At the r²SCAN+U level, F7 Fr3 Mo1 [P4/mbm, #127] shows a net magnetization of 0.2 Bohr magnetons per atom.

According to r²SCAN, Cs2NaFeH6 [P-3m1] has a net magnetization of 0.0 Bohr magnetons per atom.

According to r²SCAN+U, Bi2 Ni1 O8 U1 [Cmmm, #65] has a net magnetization of 0.0 Bohr magnetons per atom.

At the r²SCAN+U+rVV10 level, Cs2 I6 In1 V1 [C2/m, #12] shows a net magnetization of 0.0 Bohr magnetons per atom.

According to r²SCAN, As1 Co1 H1 Y1 [P4/nmm, #129] has a net magnetization of 0.2 Bohr magnetons per atom.

According to r²SCAN, Y12MgNi6 [Im-3] has a net magnetization of 0.1 Bohr magnetons per atom.

According to r²SCAN, Cr1 Mo14 W1 [P4/mmm, #123] has a net magnetization of 0.0 Bohr magnetons per atom.

According to r²SCAN, Ir1 Sc6 Te2 [P-62m, #189] has a net magnetization of 0.1 Bohr magnetons per atom.

According to r²SCAN+U, Cl9 Cs3 Pu2 Sr1 [P-3m1, #164] has a net magnetization of 0.8 Bohr magnetons per atom.

According to r²SCAN+U, F8 Np2 Rb1 [C2/m, #12] has a net magnetization of 0.0 Bohr magnetons per atom.

According to r²SCAN, Mn1 Pd2 Te3 [C2/m, #12] has a net magnetization of 0.0 Bohr magnetons per atom.

According to r²SCAN+U, Ga1 Mg1 Mn2 O6 [P1, #1] has a net magnetization of 0.7 Bohr magnetons per atom.

At the r²SCAN+U level, Fe5 O12 Ti3 [P1, #1] shows a net magnetization of 0.2 Bohr magnetons per atom.

At the r²SCAN+U+rVV10 level, Cl6 Cr1 K2 Na1 [Fm-3m, #225] shows a net magnetization of 0.0 Bohr magnetons per atom.

At the r²SCAN+rVV10 level, Te4 V2 Zn1 [I41/amd, #141] shows a net magnetization of 0.6 Bohr magnetons per atom.

At the r²SCAN level, La3 Si4 Sr3 [Amm2, #38] shows a net magnetization of 0.0 Bohr magnetons per atom.

At the r²SCAN level, CaCuGeO4·H2O [P21/c, #14] shows a net magnetization of 0.0 Bohr magnetons per atom.

According to r²SCAN, NpCoGe [P-1] has a net magnetization of 0.9 Bohr magnetons per atom.

According to r²SCAN+U, KPuO4 [C2/c] has a net magnetization of 0.0 Bohr magnetons per atom.

According to r²SCAN, Cd2 Hf1 Na3 O6 [C2/m, #12] has a net magnetization of 0.1 Bohr magnetons per atom.

According to r²SCAN, Mg14VGa [Amm2] has a net magnetization of 0.0 Bohr magnetons per atom.

At the r²SCAN+U level, F4 Np1 O2 Tl2 [C2/m, #12] shows a net magnetization of 0.1 Bohr magnetons per atom.

At the r²SCAN+U+rVV10 level, Rb2FeSnBr6 [Immm] shows a net magnetization of 0.0 Bohr magnetons per atom.

According to r²SCAN+U, Ca5 Cu1 O6 [C2/m, #12] has a net magnetization of 0.0 Bohr magnetons per atom.